First-principles data

compound & space group & system & functional & result \\
\hline
Cu3AsSe4 & P-43m & - & r2SCAN & density of states within about 0.4 eV of the Fermi level 0.413 states/eV per atom \\
cubic NaCdAs (110) & #216 & 4.6 Å thick & LDA & surface energy 0.48 J/m2 \\